First-principles data

SnGeO4 (P21/c) was studied in the study of doping limits (r2SCAN, against HSE06's band edges), where its EF − EV at the p-type doping limit equals 0.88 eV and its n-type Fermi-level limit below EC equals -1.67 eV.

HgBeTe2 (I-42d) was studied in the study of doping limits (r2SCAN+rVV10, against HSE06's band edges), where its EF − EV at the p-type doping limit equals -0.54 eV and its n-type Fermi-level limit below EC equals 0.79 eV.

triclinic AgHgI2 (#2) was studied in the study of doping limits (r2SCAN+rVV10, against HSE06's band edges), where its EF − EV at the p-type doping limit equals 0.50 eV.

Within the study of doping limits (r2SCAN, against HSE06's band edges), Ba3Ge4S (I4/mcm) is found to have an EF − EV at the p-type doping limit of -0.46 eV and an n-type Fermi-level limit below EC of -0.57 eV.